DFT results

## zinc(II) selenide (space group P3m1), with the lattice vectors of ZnS
hybrid DFT (HSE06) results
lowest q = 0 optical phonon frequency ν_opt (minus sign if imaginary): 19.10 1/cm

## silver aluminium telluride (space group P42/m)
DFT (PBEsol) results
B_0: 10 GPa

## K2BaSnI6 (space group R3)
MACE-MPA-0 (machine-learned potential) results
isotropic shear modulus μ (Hill approximation): 4.18 GPa
E_VRH: 11.38 GPa
C11: 19.94 GPa
C12: 11.02 GPa
C13: 11.60 GPa
C33: 15.27 GPa

## Sr2As (space group I4/mmm)
BLYP results
calculated bandgap: 0.00 eV